Calculated properties

Formula & Symmetry & Theory & Remark & Result \\
\hline
FeGa₃ (iron trigallide) & P4₂/mnm & r²SCAN + SOC & The undoped crystal's own electrons and holes change the coefficient by 10 μV/K or more up to 10¹⁹ per cm³ at 600 K and up to 10²⁰ at 900 K, and the second set's often at heavier doping and lower temperature too. Those values, of which some even have their sign reversed, hang on the gap, and on giving electrons and holes the same relaxation time. HSE06 gives these bands a gap of 0.94 eV & undoped conductivity over relaxation time (300 K) 3.4e-05 ×10¹⁸ per Ω m s; undoped conductivity over relaxation time (600 K) 0.031 ×10¹⁸ per Ω m s; undoped conductivity over relaxation time (900 K) 0.36 ×10¹⁸ per Ω m s \\
ordered Hg₀.₄Cd₀.₄Zn₀.₂Se & I-4m2 & HSE06 + SOC & - & undoped conductivity over relaxation time (a, 600 K) 0.0046 ×10¹⁸ per Ω m s; undoped conductivity over relaxation time (a, 900 K) 0.078 ×10¹⁸ per Ω m s; undoped conductivity over relaxation time (c, 600 K) 0.0039 ×10¹⁸ per Ω m s; undoped conductivity over relaxation time (c, 900 K) 0.064 ×10¹⁸ per Ω m s \\
Rb₂Se₃ & Cmc2₁ & HSE06 + SOC & - & undoped conductivity over relaxation time (a, 900 K) 0.0019 ×10¹⁸ per Ω m s; undoped conductivity over relaxation time (b, 900 K) 8.7e-05 ×10¹⁸ per Ω m s; undoped conductivity over relaxation time (c, 900 K) 0.0011 ×10¹⁸ per Ω m s \\
Cu₂C₃N₃H₃I₂ & Cmc2₁ & r²SCAN + SOC & The undoped crystal's own electrons and holes change the coefficient by 10 μV/K or more up to 10¹⁹ per cm³ at 900 K, and the second set's often at heavier doping and lower temperature too. Those values hang on the gap, and on giving electrons and holes the same relaxation time. r2SCAN usually makes a gap too narrow. HSE06 gives these bands a gap of 2.00 eV & undoped conductivity over relaxation time (a, 600 K) 0.00012 ×10¹⁸ per Ω m s; undoped conductivity over relaxation time (a, 900 K) 0.0042 ×10¹⁸ per Ω m s; undoped conductivity over relaxation time (b, 600 K) 0.00064 ×10¹⁸ per Ω m s; undoped conductivity over relaxation time (b, 900 K) 0.026 ×10¹⁸ per Ω m s; undoped conductivity over relaxation time (c, 600 K) 0.00060 ×10¹⁸ per Ω m s; undoped conductivity over relaxation time (c, 900 K) 0.028 ×10¹⁸ per Ω m s \\
Ba₂Ca₂P₂O & I4/mmm & r²SCAN + SOC & The undoped crystal's own electrons and holes change the coefficient by 10 μV/K or more up to 10¹⁸ per cm³ at 900 K, and the second set's often at heavier doping and lower temperature too. Those values hang on the gap, and on giving electrons and holes the same relaxation time. r2SCAN usually makes a gap too narrow. HSE06 gives these bands a gap of 1.09 eV & undoped conductivity over relaxation time (600 K) 0.0024 ×10¹⁸ per Ω m s; undoped conductivity over relaxation time (900 K) 0.052 ×10¹⁸ per Ω m s \\
epsilon-silver vanadium oxide & - & r²SCAN + SOC & The undoped crystal's own electrons and holes change the coefficient by 10 μV/K or more up to 10¹⁸ per cm³ at 600 K and up to 10²⁰ at 900 K, and the second set's often at heavier doping and lower temperature too. Those values, of which some even have their sign reversed, hang on the gap, and on giving electrons and holes the same relaxation time. r2SCAN usually makes a gap too narrow. HSE06 gives these bands a gap of 1.87 eV & undoped conductivity over relaxation time (600 K) 0.0067 ×10¹⁸ per Ω m s; undoped conductivity over relaxation time (900 K) 0.12 ×10¹⁸ per Ω m s \\
CuCd₂GaS₄ & Cm & r²SCAN + SOC & The undoped crystal's own electrons and holes change the coefficient by 10 μV/K or more up to 10¹⁸ per cm³ at 300 K, up to 10¹⁹ at 600 K and up to 10²⁰ at 900 K, and the second set's often at heavier doping and lower temperature too. Those values, of which some even have their sign reversed, hang on the gap, and on giving electrons and holes the same relaxation time. r2SCAN usually makes a gap too narrow. HSE06 gives these bands a gap of 1.13 eV & undoped conductivity over relaxation time (third, 300 K) 0.0078 ×10¹⁸ per Ω m s; undoped conductivity over relaxation time (third, 600 K) 0.26 ×10¹⁸ per Ω m s; undoped conductivity over relaxation time (third, 900 K) 0.93 ×10¹⁸ per Ω m s \\
GaAl4Sb5 & Imm2 & HSE06 + SOC & - & undoped conductivity over relaxation time (a, 900 K) 0.0023 ×10¹⁸ per Ω m s; undoped conductivity over relaxation time (b, 900 K) 0.0016 ×10¹⁸ per Ω m s; undoped conductivity over relaxation time (c, 900 K) 0.0018 ×10¹⁸ per Ω m s \\
Ba₂MgP₂ & Ibam & HSE06 + SOC & - & undoped conductivity over relaxation time (a, 600 K) 7.5e-06 ×10¹⁸ per Ω m s; undoped conductivity over relaxation time (a, 900 K) 0.0010 ×10¹⁸ per Ω m s; undoped conductivity over relaxation time (b, 600 K) 1.3e-05 ×10¹⁸ per Ω m s; undoped conductivity over relaxation time (b, 900 K) 0.0017 ×10¹⁸ per Ω m s; undoped conductivity over relaxation time (c, 600 K) 2.5e-05 ×10¹⁸ per Ω m s; undoped conductivity over relaxation time (c, 900 K) 0.0033 ×10¹⁸ per Ω m s \\
Nb₂O₃ (diniobium trioxide) & C2/c & HSE06 + SOC & - & undoped conductivity over relaxation time (third, 300 K) 33 ×10¹⁸ per Ω m s; undoped conductivity over relaxation time (third, 600 K) 34 ×10¹⁸ per Ω m s; undoped conductivity over relaxation time (third, 900 K) 36 ×10¹⁸ per Ω m s \\
CaBiCuS₃ & P2₁/m & HSE06 + SOC & - & undoped conductivity over relaxation time (best conducting, 600 K) 0.00023 ×10¹⁸ per Ω m s; undoped conductivity over relaxation time (best conducting, 900 K) 0.016 ×10¹⁸ per Ω m s; undoped conductivity over relaxation time (second, 600 K) 4.6e-05 ×10¹⁸ per Ω m s; undoped conductivity over relaxation time (second, 900 K) 0.0031 ×10¹⁸ per Ω m s; undoped conductivity over relaxation time (third, 600 K) 5.3e-06 ×10¹⁸ per Ω m s; undoped conductivity over relaxation time (third, 900 K) 0.00046 ×10¹⁸ per Ω m s \\
CdZnGe2P4 & I-4 & r²SCAN + SOC & - & undoped conductivity over relaxation time (900 K) 0.0022 ×10¹⁸ per Ω m s \\
LaRhC₂ & P4₁ & HSE06 + SOC & - & undoped conductivity over relaxation time (300 K) 0.11 ×10¹⁸ per Ω m s; undoped conductivity over relaxation time (600 K) 1.7 ×10¹⁸ per Ω m s; undoped conductivity over relaxation time (900 K) 5.1 ×10¹⁸ per Ω m s \\
CdS (cadmium(II) sulfide) & R3m & r²SCAN + SOC & - & undoped conductivity over relaxation time (900 K) 0.00032 ×10¹⁸ per Ω m s \\
Sb₈Te₉ & R-3m & r²SCAN + SOC & The undoped crystal's own electrons and holes change the coefficient by 10 μV/K or more up to 10¹⁹ per cm³ at 300 K, up to 10²⁰ at 600 K and up to 10²⁰ at 900 K, and the second set's often at heavier doping and lower temperature too. Those values, of which some even have their sign reversed, hang on the overlap, and on giving electrons and holes the same relaxation time. r2SCAN can close a real gap. HSE06 gives these bands no gap & undoped conductivity over relaxation time (a, 300 K) 4.6 ×10¹⁸ per Ω m s; undoped conductivity over relaxation time (a, 600 K) 7.3 ×10¹⁸ per Ω m s; undoped conductivity over relaxation time (a, 900 K) 10 ×10¹⁸ per Ω m s \\
SrAu₂SnS₄ & I222 & HSE06 + SOC & - & undoped conductivity over relaxation time (900 K) 0.00035 ×10¹⁸ per Ω m s \\
InSnSe₃ & P-1 & r²SCAN + SOC & The undoped crystal's own electrons and holes change the coefficient by 10 μV/K or more up to 10²¹ per cm³ at 300 K, up to 10²¹ at 600 K and up to 10²¹ at 900 K, and the second set's often at heavier doping and lower temperature too. Those values, of which some even have their sign reversed, hang on the overlap, and on giving electrons and holes the same relaxation time. r2SCAN can close a real gap. HSE06 gives these bands no gap & undoped conductivity over relaxation time (300 K) 100 ×10¹⁸ per Ω m s; undoped conductivity over relaxation time (600 K) 99 ×10¹⁸ per Ω m s; undoped conductivity over relaxation time (900 K) 98 ×10¹⁸ per Ω m s \\
Bi₂Ge₃S₆ & C2/m & r²SCAN + SOC & The undoped crystal's own electrons and holes change the coefficient by 10 μV/K or more up to 10¹⁸ per cm³ at 300 K, up to 10¹⁹ at 600 K and up to 10²⁰ at 900 K, and the second set's often at heavier doping and lower temperature too. Those values, of which some even have their sign reversed, hang on the gap, and on giving electrons and holes the same relaxation time. r2SCAN usually makes a gap too narrow. HSE06 gives these bands a gap of 0.38 eV & undoped conductivity over relaxation time (best conducting, 300 K) 0.061 ×10¹⁸ per Ω m s; undoped conductivity over relaxation time (best conducting, 600 K) 0.79 ×10¹⁸ per Ω m s; undoped conductivity over relaxation time (best conducting, 900 K) 2.3 ×10¹⁸ per Ω m s; undoped conductivity over relaxation time (second, 300 K) 0.058 ×10¹⁸ per Ω m s; undoped conductivity over relaxation time (second, 600 K) 0.55 ×10¹⁸ per Ω m s; undoped conductivity over relaxation time (second, 900 K) 1.4 ×10¹⁸ per Ω m s \\
mixed-valence perovskite CsAuI₃ & - & r²SCAN + SOC & The undoped crystal's own electrons and holes change the coefficient by 10 μV/K or more up to 10¹⁹ per cm³ at 600 K and up to 10¹⁹ at 900 K, and the second set's often at heavier doping and lower temperature too. Those values, of which some even have their sign reversed, hang on the gap, and on giving electrons and holes the same relaxation time. r2SCAN usually makes a gap too narrow. HSE06 gives these bands a gap of 0.73 eV & undoped conductivity over relaxation time (a, 300 K) 0.00091 ×10¹⁸ per Ω m s; undoped conductivity over relaxation time (a, 600 K) 0.25 ×10¹⁸ per Ω m s; undoped conductivity over relaxation time (a, 900 K) 1.9 ×10¹⁸ per Ω m s; undoped conductivity over relaxation time (c, 300 K) 2.2e-05 ×10¹⁸ per Ω m s; undoped conductivity over relaxation time (c, 600 K) 0.0061 ×10¹⁸ per Ω m s; undoped conductivity over relaxation time (c, 900 K) 0.054 ×10¹⁸ per Ω m s \\
BaZn₂Sb₂ & Pnma & HSE06 + SOC & - & undoped conductivity over relaxation time (a, 300 K) 0.57 ×10¹⁸ per Ω m s; undoped conductivity over relaxation time (a, 600 K) 1.7 ×10¹⁸ per Ω m s; undoped conductivity over relaxation time (a, 900 K) 3.0 ×10¹⁸ per Ω m s; undoped conductivity over relaxation time (b, 300 K) 0.95 ×10¹⁸ per Ω m s; undoped conductivity over relaxation time (b, 600 K) 3.4 ×10¹⁸ per Ω m s; undoped conductivity over relaxation time (b, 900 K) 7.0 ×10¹⁸ per Ω m s \\
HfAuGa & P-6m2 & r²SCAN + SOC & The undoped crystal's own electrons and holes change the coefficient by 10 μV/K or more up to 10²¹ per cm³ at 300 K, up to 10²¹ at 600 K and up to 10²¹ at 900 K, and the second set's often at heavier doping and lower temperature too. Those values, of which some even have their sign reversed, hang on the overlap, and on giving electrons and holes the same relaxation time. HSE06 gives these bands no gap & undoped conductivity over relaxation time (a, 300 K) 120 ×10¹⁸ per Ω m s; undoped conductivity over relaxation time (a, 600 K) 120 ×10¹⁸ per Ω m s; undoped conductivity over relaxation time (a, 900 K) 130 ×10¹⁸ per Ω m s; undoped conductivity over relaxation time (c, 300 K) 82 ×10¹⁸ per Ω m s; undoped conductivity over relaxation time (c, 600 K) 83 ×10¹⁸ per Ω m s; undoped conductivity over relaxation time (c, 900 K) 85 ×10¹⁸ per Ω m s \\
Ba₂GeSe₄ & P2₁/m & r²SCAN + SOC & - & undoped conductivity over relaxation time (best conducting, 900 K) 0.00022 ×10¹⁸ per Ω m s; undoped conductivity over relaxation time (second, 900 K) 4.4e-05 ×10¹⁸ per Ω m s; undoped conductivity over relaxation time (third, 900 K) 1.8e-05 ×10¹⁸ per Ω m s \\
Pt₂Si (diplatinum silicide) & P-62m & r²SCAN + SOC & The undoped crystal's own electrons and holes change the coefficient by 10 μV/K or more up to 10²¹ per cm³ at 300 K, up to 10²¹ at 600 K and up to 10²¹ at 900 K, and the second set's often at heavier doping and lower temperature too. Those values hang on the overlap, and on giving electrons and holes the same relaxation time. HSE06 gives these bands no gap & undoped conductivity over relaxation time (300 K) 280 ×10¹⁸ per Ω m s; undoped conductivity over relaxation time (600 K) 270 ×10¹⁸ per Ω m s; undoped conductivity over relaxation time (900 K) 270 ×10¹⁸ per Ω m s \\
Sr₂Bi₃ & Pnna & r²SCAN + SOC & The undoped crystal's own electrons and holes change the coefficient by 10 μV/K or more up to 10²¹ per cm³ at 300 K, up to 10²¹ at 600 K and up to 10²¹ at 900 K, and the second set's often at heavier doping and lower temperature too. Those values, of which some even have their sign reversed, hang on the overlap, and on giving electrons and holes the same relaxation time. r2SCAN can close a real gap. HSE06 gives these bands no gap & undoped conductivity over relaxation time (a, 300 K) 24 ×10¹⁸ per Ω m s; undoped conductivity over relaxation time (a, 600 K) 24 ×10¹⁸ per Ω m s; undoped conductivity over relaxation time (a, 900 K) 24 ×10¹⁸ per Ω m s; undoped conductivity over relaxation time (b, 300 K) 170 ×10¹⁸ per Ω m s; undoped conductivity over relaxation time (b, 600 K) 170 ×10¹⁸ per Ω m s; undoped conductivity over relaxation time (b, 900 K) 170 ×10¹⁸ per Ω m s \\